When Mo2BC (space group I-4m2) (+1% isotropic strain within the (001) plane) is calculated with PBEsol, the calculated bandgap is 0.00 eV. As measured, unstrained Mo2BC (Cmcm) has a band gap of 0 eV (a metal, no gap). When zirconium hafnium oxide (ZrHf3O8) (space group C222) (+2% isotropic strain within the (010) plane) is calculated with HSE06@PBE, the calculated bandgap is 5.93 eV. When Zr2GeSiO8 (space group Cmmm) is calculated with PBE, the calculated bandgap is 1.25 eV. When intermetallic Sn2Al (space group I4/mmm) (uniaxial strain ∥ [110]: -3%) is calculated with PBEsol, the calculated bandgap is 0.00 eV. We ran LDA on sinoite (Si2N2O) (-2.4% isotropic strain within the (001) plane) and found that its calculated bandgap is 5.94 eV. We ran r2SCAN on GaAl3P3As (space group Pmm2) (in the InAl3P3As lattice) and found that its calculated bandgap is 1.85 eV. We ran PBE+D3(BJ) on SnGe2SiO8 (space group C2) (+3% biaxial strain in the (100) plane) and found that its calculated bandgap is 3.00 eV. When intermetallic AgPt7 (space group Fm-3m) is calculated with PBEsol, the calculated bandgap is 0.00 eV. When barium tin oxide (BaSnO2) (space group R3m) is calculated with PBE0@PBE, the calculated bandgap is 3.30 eV. We ran r2SCAN on TiSiO4 (space group P2) and found that its calculated bandgap is 4.18 eV. We ran HSE06@PBE on defect chalcopyrite CdGa2Se4 ((001) biaxial strain, ε∥ = -1.5%, ε⊥ = 0) and found that its calculated bandgap is 2.14 eV. In experiments on unstrained CdGa2Se4 (defect chalcopyrite, I-4), the band gap is 2.43 eV (298 K). When Co2B (space group I4/mcm) (+1.5% biaxial strain in the (001) plane) is calculated with PBE, the calculated bandgap is 0.00 eV. When unstrained Co2B (I4/mcm) is measured, the band gap is 0 eV (a metal, no gap).